First-principles data

At the r2SCAN level, C2/m β-Ga2O3 with 5.56% Cl-for-O substitution (3.2×10²¹ dopants per cm³) (periodic array of neutral dopants, site beside 3 Ga (1 of them tetrahedral), at the undoped r2SCAN lattice, no spin-orbit coupling) (remark: not checked against measurements) shows a Fermi level above the conduction band edge (undoped host with as many electrons in jellium) of 1.909 eV.

According to HSE06 (partly with r2SCAN force constants) + T-matrix and Boltzmann transport, Be on Al's site in α-Al2O3 [R-3c] (charge -1, Be relaxed off the site, no free-carrier scattering, 1e20 defects/cm³, 300 K, relaxation-time approximation) (remark: the same calculation in r2SCAN missed its lab check on dopants that give free carriers; the defect's scattering is probably a little low) has a phonon frequency (below which 50% of the heat is carried) of 4.4 THz and a phonon mean free path (below which 50% of the heat is carried) of 54 nm.

According to r2SCAN, substitutional strontium on the hafnium site (SrHf) in monoclinic hafnia [P2_1/c] (spin state with total moment 1 μB for defect charge +1 and 0 μB for defect charge 0, metastable form of the defect at charge 0) (remark: such energies were too low in their lab check) has a vertical emission energy if radiative (electron capture at charge +1) of 3.27 eV.

At the r2SCAN+rVV10 level, a shorted capacitor of polar (Pca21) Hf0.5Zr0.5O2 (001) between Ni(001) electrodes (8 cation planes thick, ordered alloy, fcc Ni strained to fit the film, abrupt single-domain model, polarization counted from cubic fluorite) (remark: this method missed its lab check; includes any change in the interface's bonding) shows a change in the electron barrier on polarization switching (pointing away from the electrode minus toward it) of -0.17 eV, a change in the electron barrier on polarization switching (pointing away from the electrode minus toward it, scaled to a thick film) of -0.15 eV and an effective screening length of -0.012 Å.